Calculated properties

Calculations on a chromium atom occupying a silicon lattice site (CrSi) in 4H-SiC [#186] (4H polytype, charge -2, spin 2, on the quasi-cubic site of Si, about C3v symmetry, nucleus: C with 4 Si at 1.87 to 1.92 Å, 4.8 Å from the atom with the most spin, mean of 3 alike) with PBEsol on HSE06 geometries yield an isotropic ¹³C hyperfine coupling a of 2.50 MHz, an axial ¹³C hyperfine coupling b (A∥ = a + 2b) of 0.21 MHz and a net spin on the atom (in its Voronoi cell) of 0.005 electrons.